According to r2SCAN, the neutral point defect In_Sr (12-fold site) in Sr9In3O2 in P-3m1, no. 164 (28-atom host supercell) has an average outward displacement of the defect's nearest neighbors of 0.167 Å and a maximum host-atom displacement of 0.228 Å.
According to HSE12s, the neutral point defect V_Co in BaCo2P2O8 in R-3, no. 148 (52-atom host supercell) has a calculated electronic gap between occupied and empty levels of 1.249 eV, a net spin magnetization integrated over the cell of 23 μB and a maximum spin magnetic moment on a single atom of 3.314 μB.
According to HISS+SOC, the (101) surface plane of Cs2RuO2Cl4 in I4/mmm, no. 139 (thickness t = 11.6 Å) has a CBM depth below vacuum of 4.02 eV.
At the r2SCAN level, the (110) surface plane of Au4Ag in C2/m, no. 12 (thickness t = 10.3 Å) shows an average nearest-neighbor distance ⟨dNN⟩ of 2.802 Å, a slab thickness between the outermost nuclei of 9.341 Å and a minimum distance between any two atoms of 2.733 Å.